Computed values

HSE06 predicts that K on Al's site in zinc-blende AlAs (space group F-43m) (remark: this charge state isn't settled) has a minimum K–As interatomic distance in charge state +1 of 2.95 Å and a K dopant offset from the lattice site at q = +1 of 1.19 Å.